Ca2Zn3In (space group Cm), silver substituting for indium, substitution level 1/4 | BEEF-vdW | density of electronic states g(E) within roughly 0.4 eV on either side of the Fermi level 0.518 states/eV per atom
Y3Cu7Zn2 (space group C2/m), Ta substituting for Y (16-fold site), 1 in 9 | HSE06 hybrid DFT | density of electronic states g(E) within roughly 0.4 eV on either side of the Fermi level 0.478 states/eV per atom
NiPdIr4Si4 (space group C2/m) | WC | density of electronic states g(E) within roughly 0.4 eV on either side of the Fermi level 0.442 states/eV per atom
Ta8CrMo11C8N12 (space group P3m1) | optB88-vdW | density of electronic states g(E) within roughly 0.4 eV on either side of the Fermi level 0.257 states/eV per atom
Y2LuNi3In3 (space group Amm2) | WC | density of electronic states g(E) within roughly 0.4 eV on either side of the Fermi level 0.699 states/eV per atom
Fe2GeSi (space group P4/mmm), antimony substituting for silicon, substitution level 1/8 | TM (remark: doubtful: the average over energy may be far from the value at the Fermi level itself, and can even change the other way) | density of electronic states g(E) within roughly 0.4 eV on either side of the Fermi level 0.650 states/eV per atom
IrW3O8 (space group Immm) | OFR2 | density of electronic states g(E) within roughly 0.4 eV on either side of the Fermi level 0.487 states/eV per atom
Ta3Cr8Ga (space group P3m1), neutral missing tantalum atom (next to 12 Cr, 3 Ga and 1 Ta), supercell of 36 atoms | r²SCAN+rVV10 | density of electronic states g(E) within roughly 0.4 eV on either side of the Fermi level 0.858 states/eV per atom
TaGeTe4, bismuth substituting for germanium in a sheet, substitution level 1/6 | HSE06 hybrid DFT (remark: doubtful: the cells may differ in a second way, such as a distortion that only some of them made, so their differences needn't come from the stated change) | density of electronic states g(E) within roughly 0.4 eV on either side of the Fermi level 0.205 states/eV per atom
Y4CuIn (space group P21/m) | N12 | density of electronic states g(E) within roughly 0.4 eV on either side of the Fermi level 1.050 states/eV per atom
Ti3AgS6 (space group P-31c), neutral titanium interstitial, supercell of 40 atoms | BEEF-vdW | density of electronic states g(E) within roughly 0.4 eV on either side of the Fermi level 0.604 states/eV per atom
Sc4Sb2PS (space group P2/m) | DFT (PBEsol) | density of electronic states g(E) within roughly 0.4 eV on either side of the Fermi level 0.384 states/eV per atom
MoAl4 (space group P1), cadmium substituting for aluminum (site 2 of 7), substitution level 1/24 | r²SCAN+SOC | density of electronic states g(E) within roughly 0.4 eV on either side of the Fermi level 0.377 states/eV per atom
layered perovskite Sr2RuO4 (space group I4/mmm), calcium substituting for ruthenium, substitution level 1/5 | HSE06 hybrid DFT (remark: doubtful: the average over energy may be far from the value at the Fermi level itself, and can even change the other way) | density of electronic states g(E) within roughly 0.4 eV on either side of the Fermi level 0.259 states/eV per atom
MgAuSb (space group I-4m2), tellurium substituting for antimony, doped at 1 in 8, biaxially strained by -2% in the (001) plane | r2SCAN meta-GGA | density of electronic states g(E) within roughly 0.4 eV on either side of the Fermi level 0.192 states/eV per atom
V7Co6 (space group R-3m) | r2SCAN meta-GGA | density of electronic states g(E) within roughly 0.4 eV on either side of the Fermi level 1.121 states/eV per atom
BaFeCoP2 (space group I-4m2), neutral missing barium atom, supercell of 25 atoms | TM | density of electronic states g(E) within roughly 0.4 eV on either side of the Fermi level 0.425 states/eV per atom
Nb3V (space group Fm-3m), neutral Nb vacancy (next to 8 Nb), 32-atom cell | r2SCAN meta-GGA | density of electronic states g(E) within roughly 0.4 eV on either side of the Fermi level 1.264 states/eV per atom
Sr3PtGa3Ge2 (space group P31m), neutral platinum-on-gallium antisite defect, supercell of 27 atoms | r²SCAN+rVV10 | density of electronic states g(E) within roughly 0.4 eV on either side of the Fermi level 0.412 states/eV per atom
ThIrAl (space group P31m) | HISS | density of electronic states g(E) within roughly 0.4 eV on either side of the Fermi level 0.443 states/eV per atom
Sc2ZrZn (space group P4/mmm), neutral scandium-on-zirconium antisite defect, supercell of 32 atoms | LDA (VWN) | density of electronic states g(E) within roughly 0.4 eV on either side of the Fermi level 1.120 states/eV per atom
Y2MnPt3Si4 (space group P-4m2) | r²SCAN+rVV10 | density of electronic states g(E) within roughly 0.4 eV on either side of the Fermi level 0.493 states/eV per atom
Zr3Ir4 (space group R-3), gold substituting for iridium (14-fold site), substitution level 1/16 | OFR2 | density of electronic states g(E) within roughly 0.4 eV on either side of the Fermi level 0.575 states/eV per atom
Ta2Ru3Pd3 (space group Pmmm), platinum substituting for palladium (next to 2 Pd, 6 Ru and 4 Ta), substitution level 1/12 | r²SCAN+rVV10 | density of electronic states g(E) within roughly 0.4 eV on either side of the Fermi level 0.649 states/eV per atom
Co2AuS4 (space group I41/amd), Cu substituting for Au, 1 in 4 | HSE06 hybrid DFT | density of electronic states g(E) within roughly 0.4 eV on either side of the Fermi level 0.293 states/eV per atom
Hf2CN (space group I41/amd), sulfur substituting for nitrogen, substitution level 1/8 | DFT (PBEsol) | density of electronic states g(E) within roughly 0.4 eV on either side of the Fermi level 0.228 states/eV per atom
Na2CrMoO4 (space group P2/m), W substituting for Mo, 1 in 4 | r²SCAN+rVV10 (remark: doubtful: the cells may be in different spin or electronic states, so their differences needn't come from the stated change) | density of electronic states g(E) within roughly 0.4 eV on either side of the Fermi level 0.002 states/eV per atom | total spin moment ms of the cell 12 μ_B
TiAl2 (space group P63/mmc) | revTPSS | density of electronic states g(E) within roughly 0.4 eV on either side of the Fermi level 0.492 states/eV per atom
V5Au (space group Cmmm), silver substituting for gold, substitution level 1/4 | TM | density of electronic states g(E) within roughly 0.4 eV on either side of the Fermi level 1.024 states/eV per atom
Hf2Zr2TaS10 (space group P-3m1), neutral oxygen interstitial, supercell of 45 atoms | r²SCAN+D3(BJ) | density of electronic states g(E) within roughly 0.4 eV on either side of the Fermi level 0.198 states/eV per atom
WGeSi (space group Fmm2) | r²SCAN+rVV10 | density of electronic states g(E) within roughly 0.4 eV on either side of the Fermi level 0.154 states/eV per atom
In8N4P2SbAs (space group Cm) | r2SCAN meta-GGA | density of electronic states g(E) within roughly 0.4 eV on either side of the Fermi level 0.113 states/eV per atom | highest Γ-point phonon frequency of the simulation cell 520.5 cm^-1 | enthalpy of mixing ΔH_mix from the R3m end members In4N2PAs and In4N2PSb 3.745 meV atom⁻¹